Calculated properties

At the r2SCAN+rVV10//rev-vdW-DF2 level, the reaction SiH3CH3* → CH3* + SiH3* on Si-terminated MnP-type RhSi(011) (axes b < a < c) precovered with 20.2 Rh per nm² (1.58 nm² surface supercell) (remark: the same calculation in rev-vdW-DF2 missed its lab check on clean surfaces' barriers; the path may rise further; only an estimate, as no saddle converged; further bonds break past the saddle) shows an E_TS − E(separately adsorbed products) of 1.63 eV and an apparent activation barrier, referenced to the gas-phase reactant of -1.47 eV.
At the r2SCAN+rVV10 level, Si(OEt)4 adsorbed on hydroxylated wurtzite ZnO(0001), with 5.6 bridging OH per nm² (intact molecule, surface coverage 0.92 nm^-2) (remark: the slab has an unscreened polarization field; a bond of the surface opens) shows a slab deformation energy of 2.42 eV, a molecular deformation energy on adsorption of 4.22 eV, an interaction energy (E_int) of the distorted fragments, adsorbate and surface of -8.80 eV and an E_c^nl contribution to E_ads of -0.90 eV.
According to ωB97X-D3(BJ), gaseous Cr(CO)5(NCMe)⁻ (doublet, in loosely held pieces, anion of: (acetonitrile)pentacarbonylchromium) has a zero point energy (ZPE) of 2.393 eV.
According to GGA-PBEsol, polar orthorhombic (Pca21) HfO2 with Sr on 3.12% of the cation sites and Ta on 6.25% of the cation sites (fully relaxed, one Hf29Ta2SrO64 SQS, uniform switching through the tetragonal P4_2/nmc structure) (remark: the same calculation in r2SCAN+rVV10 missed its lab check; real films switch at far lower fields) has a homogeneous-switching coercive field from the path's steepest slope, forward of 16.3 MV/cm and an intrinsic coercive field from the maximum slope of the switching path, backward of 16.2 MV/cm.
According to PBEsol on r2SCAN geometries, substitutional vanadium on the Mo site in hexagonal molybdenum monocarbide (space group No. 187) (remark: not checked against measurements) has a solution energy of V relative to bulk V and bulk Mo of 0.12 eV.
At the PBE0-D3(BJ)/SMD//B3LYP-D4 level, the aqueous cleavage of the Si-N bond of Si(OH)3-NHSi(OH)3 (a cluster model of silicon nitride) by HF with H3PO4 (3 further explicit waters, etchant at 1 mol/L, its parts already together, associative path) (remark: this method missed its lab check; the change with temperature is unreliable; rough, as its top isn't a saddle; ωB97M-V's Si-N barriers are far below those from measured etch rates) shows a lg(k/s⁻¹) per bond from Eyring theory at 80 °C and c(preassociated etchant) = 1 mol/L of 7.3 and a lg(k/s⁻¹) per bond from Eyring theory at 160 °C and c(preassociated etchant) = 1 mol/L of 6.1.
At the binary-encounter-Bethe (BEB) theory on G0W0 levels//ωB97X-D3(BJ) level, gaseous Al(SiH3)Cl2 (name: dichloro(silyl)aluminium) (remark: not checked against measurements) shows a position of the maximum in the electron ionisation cross-section of 62 eV.
According to ωB97M-V/SMD//B3LYP-D4, the first transition state in the aqueous cleavage of the Ge-Ge bond of GeH3-GeH3 (a cluster model of germanium) by water (helped by H3PO4) (3 further explicit waters, etchant at 1 mol/L, direct path with no adduct; at this point: Ge-O forms, Ge-Ge breaks and H transfer) has a WBI(Ge–Ge_leaving) of 0.20, a q_IAO(central Ge) of 0.73 e, a leaving Ge atom charge (IAO) of -0.33 e and a forming-bond Ge–O Wiberg index of 0.59.
According to r2SCAN+rVV10//rev-vdW-DF2, Al(C2H5)3* → Al(C2H5)2* + C2H5* on the (110) face of IrAl, Al/Ir-terminated, with 2.9 PF3 nm⁻² preadsorbed (1.02 nm² surface supercell) (remark: the same calculation in rev-vdW-DF2 missed its lab check on clean surfaces' barriers; the barrier may be far too high, as the path may not begin at the reactant's lowest pose; the saddle has no imaginary mode on a rigid slab) has an apparent activation barrier, referenced to the gas-phase reactant of -1.24 eV.
At the ωB97X-D3(BJ) level, the gas-phase reaction SiCl(CH3)3 + HI → SiClI(CH3)2 + CH4 shows a Si–I internuclear separation for the new bond in the first-listed product of 2.43 Å, a Mayer bond order of the first product's new silicon–iodine bond of 1.13, a Hirshfeld partial charge on the Si atom of the first product of 0.34 e, a r(H–C) for the bond formed in the second product of 1.10 Å and a MBO of the newly formed H–C bond in product 2 of 1.00.
According to PBEsol on HSE06 geometries, a Cl–O defect pair (Cl_{O}–O_{i}) in m-zirconia (charge -2, spin 1/2, on the O site with 3 Zr at a mean 2.09 Å, about C1 symmetry, nucleus: Zr with 7 O at 2.05 to 2.28 Å, 5.63 Å from the atom with the most spin) has a N↑ − N↓ in the atom's Voronoi cell of 0.008 electrons.
At the PBEsol on HSE06 geometries level, the complex formed by substitutional vanadium on the Si site and a vacant C site in 4H-silicon carbide (space group No. 186) (4H polytype, charge 0, spin 1/2, on the hexagonal site of C and the hexagonal site of Si, about Cs symmetry, nucleus: C with 3 Si at 1.86 to 1.89 Å and 1 V at 2.05 Å, 2.05 Å from the atom with the most spin) shows a ¹³C isotropic hyperfine parameter a_iso of -11.4 MHz, a dipolar part of the ¹³C hyperfine interaction, (A∥ − A_iso)/2 of -0.67 MHz and a N↑ − N↓ in the atom's Voronoi cell of -0.009 electrons.